Computed values

crystal	space group	system	method	remark	result
Zn5CdS3Te3	P3m1	neutral Te on the S site (site 3 of 3), 36-atom simulation cell	DFT (LDA)	-	theoretical gap between filled and empty levels 0.000 eV
Al3In3AsSb5	Pmm2	neutral Sb on the In site (site 3 of 3), 24-atom simulation cell	r2SCAN+D3(BJ)	-	theoretical gap between filled and empty levels 0.058 eV
In4PAsSb2	R3m	neutral P vacancy, 32-atom cell	DFT (PBE)	-	theoretical gap between filled and empty levels 0.000 eV
CdHgSTe	P-4m2	As incorporated on the S sublattice, 1 out of 8	revPBE+D3(BJ)	-	theoretical gap between filled and empty levels 0.000 eV
NaSbSSe	R3m	neutral H interstitial defect, 28-atom simulation cell	hybrid DFT (HSE06)	doubtful: the step to a band edge, which was taken from another method's bands, may not hold here	theoretical gap between filled and empty levels 0.000 eV
ordered Sn0.0625Ge0.0625Si0.875	P-4m2	neutral Si monovacancy (site 1 of 4), 64-atom simulation cell	DFT (LDA)	-	theoretical gap between filled and empty levels 0.000 eV
TlInP2	Cm	under -2% of biaxial strain in the (11-20) plane ({110} on the underlying cubic axes)	WC	doubtful: the k-points may have missed a band edge, or a crossing of bands	theoretical gap between filled and empty levels 0.030 eV
ordered Ba0.75Sr0.25Si2	R32	Zn incorporated on the Si sublattice (site 2 of 2), 1 out of 16	MS2	-	theoretical gap between filled and empty levels 0.000 eV
Ti4S4TeSe3	-	P incorporated on the Se sublattice in a sheet, 1 out of 9	DFT (PBEsol)	-	theoretical gap between filled and empty levels 0.000 eV
ordered Sn0.25Ge0.375Si0.375	Cm	-	revPBE	-	theoretical gap between filled and empty levels 0.000 eV
ordered InP0.2As0.8	R3m	-	r2SCAN+rVV10	-	theoretical gap between filled and empty levels 0.196 eV
zinc-blende AlAs	F-43m	neutral Al-on-As antisite, 54-atom cell	r2SCAN0	-	theoretical gap between filled and empty levels 1.057 eV; largest spin moment on one atom 0.187 μB
GaCuSeTe	I212121	Br incorporated on the Se sublattice, 1 out of 8	DFT (LDA)	-	theoretical gap between filled and empty levels 0.000 eV
Cr2CdSe4 spinel	-	Ti incorporated on the Cr sublattice, 25% Ti-doped	DFT (LDA)	doubtful: the moment doesn't fit the electron count, so bands are partly filled on this k-mesh	theoretical gap between filled and empty levels 0.000 eV
ordered ZnS0.875Te0.125	P3m1	Ga incorporated on the Zn sublattice (site 6 of 8), 12.5% Ga-doped	DFT (PBE)	-	theoretical gap between filled and empty levels 0.000 eV
Sc3Al2N5	R-3m	-	DFT (PBEsol)	-	theoretical gap between filled and empty levels 0.198 eV; theoretical widest gap near the Fermi level 0.223 eV